DFT results

r2SCAN predicts that Na4GaTiSi2O12P (Cc, monoclinic) has a heat of formation of -2.6 eV/atom.
r2SCAN+rVV10 gives Ba2SiTe2S2 (P21/m) a calculated density of 4.70 g/cm3, a formation energy ΔEcp relative to the most competing phases of -33 meV per atom and an E_coh of 4.55 eV/atom.